We ran PET-MAD-S 1.6 (machine-learned potential) on tetragonal HgAu₂SiTe₄ (space group I-42m, no. 121) (remark: without LO-TO splitting) and found that its highest Γ-point phonon frequency is 320 cm⁻¹.
We ran DFT-LDA on D022 TaAl3 (space group I4/mmm) (+2.25% shear strain between [100] and [001]) (remark: without LO-TO splitting) and found that its highest Γ-point phonon frequency is 373 cm⁻¹.